BiNa, (110) thin film, about 12 Å thick ({100} on the underlying cubic axes), with Cd for the outermost Na / LDA / work function 4.64 eV
GeSiN2S [Cm] / PBEsol+D3 / mean electron mass 0.52 electron masses
PtTi, (100) thin film, about 9 Å thick / r²SCAN / density of states within about 0.2 eV of the Fermi level 1.097 states/eV per atom
naquite (FeSi), (001) facet, 8.8 Å film / PBE (remark: doubtful) / work function 4.57 eV
AsP3 [R-3m] / PBE+D3(BJ) (remark: doubtful: differences from other cells or methods may come from unequal k-meshes, smearings or other settings) / bulk modulus 61 GPa
Al2Cu [P-3m1], under +2% of biaxial strain in the (0001) plane ({111} on the underlying cubic axes) / PBEsol / lattice constant a 2.889 Å / lattice constant c 6.089 Å
SnSi3Ge4 [P3m1], neutral Si vacancy (site 3 of 3), 32-atom cell / LDA / density of states within about 0.4 eV of the Fermi level 0.186 states/eV per atom
Ru [Fm-3m], neutral Ru self-interstitial (Ru_i), 27-atom cell, from the pure elements / EAM (force field) / defect formation energy 4.29 eV
ordered In0.25Ga0.75Te [P3m1] / PBE+D3 / calculated widest gap near the Fermi level 0.200 eV / calculated gap between filled and empty levels 0.200 eV
ordered Mg0.5Cd0.5Cl2 [C2/m], 2D slab, 1 layer / MACE-MPA-0+D3(BJ) (machine-learned potential) / cleavage energy 0.20 J/m²
InI [Cmcm], (001) surface, 9.4 Å film / PBEsol / ionization potential 5.15 eV
AlInScN3 [P3m1], neutral N monovacancy (VN) (next to 3 Al and 3 Sc), 24-atom cell / PBEsol / calculated widest gap near the Fermi level 0.676 eV / calculated gap between filled and empty levels 0.000 eV
Hf2ZrSe6 [R-3], sheet, 1 layer / PBE+D3(BJ) / calculated band gap 0.45 eV
WSSe [Imm2], sheet, 2 layers / PBE+D3(BJ) / ionization potential 5.05 eV
ordered PdGe0.5Si0.5 [Pmc2_1] / PBE / volume 15.8 Å³ per atom
SnZrMn2O6 [R3] / rigid-ion Morse (force field) (remark: not the ground state) / bulk modulus 171 GPa
Si3CGe2 [P3m1], B substituting for C (BC), under +2.25% of biaxial strain in the (0001) plane (on the ordered crystal's own axes), 1 in 4 / PET-OMAD-S (machine-learned potential) / substitution energy -1.16 eV
ordered MoSSe0.5Te0.5 [P3m1], Br substituting for Se (BrSe), 1 in 4 / PBE+D3(BJ) / substitution energy 1.10 eV
Hg2AsI (11-20) surface [R3m], 9.0 Å film / LDA / electron affinity 4.11 eV
Ga6TeSe5 [Cm], 2D slab, 1 layer / PBE+D3(BJ) (remark: doubtful) / electron affinity 3.77 eV
low cristobalite (SiO2), (001) facet, 8.8 Å film / MS2 (remark: doubtful: it includes the strain energy of another functional's geometry) / surface energy 2.16 J/m² [experiment: SiO2 (amorphous): mean surface energy = 0.26 J/m² (296 K, total surface energy (enthalpy), heat of solution)]
Sc2O3 [Pbcn] / PBEsol (remark: doubtful: it includes the strain energy of another functional's geometry) / energy of formation -3.57 eV per atom [experiment: Sc2O3 (C-type (bcc), Ia-3): formation enthalpy = -1909 kJ/mol (298.15 K)]
BP [P6_3/mmc], 2D slab, 1 layer / LDA / electron affinity 4.45 eV
ordered Cd0.5Zn0.5O [Cmmm] / PBEsol / lattice constant a 7.912 Å / lattice constant b 8.734 Å / lattice constant c 3.378 Å / density 5.970 g/cm³ / mean distance to the nearest neighbour 2.020 Å / mean distance from Cd to its 4 nearest neighbours 2.194 Å
AlTi2As [Imm2] / PBE / density of states within about 0.2 eV of the Fermi level 0.887 states/eV per atom / mean Fermi velocity 2.363 10⁵ m/s
CaC2-II [C2/c], (010) surface, 4.1 Å film / PBEsol / surface energy 0.84 J/m²
nitratine (NaNO3), Hg substituting for Na (HgNa), 1 in 8 / PET-OMat-S (machine-learned potential) / substitution energy 4.15 eV
zinc-blende ScN [F-43m], neutral Sc vacancy, 32-atom cell, N-rich / PET-OMat-S (machine-learned potential) / defect formation energy 5.91 eV
Nb (110) surface, 9.3 Å film / PBE / mean distance to the nearest neighbour 2.769 Å / distance between the film's outermost nuclei 6.811 Å / shortest distance between two atoms 2.769 Å
ordered Ge0.25Si0.75 [Cmcm], Co substituting for Si (CoSi) (next to 1 Ge and 3 Si), 1 in 24 / PBEsol / lattice constant a 7.708 Å / lattice constant b 10.86 Å / lattice constant c 3.892 Å / mean distance from the doped site to its 4 nearest neighbours 2.216 Å / change in volume per atom -1.355 %
ordered In0.5Al0.5P0.5As0.5 (11-20) surface [P3m1], 6.2 Å film / PET-OMat-S (machine-learned potential) / surface energy 0.52 J/m²
Ti [P6/mmm], V substituting for Ti (11-fold site), 1 in 36 / r²SCAN / substitution energy 0.35 eV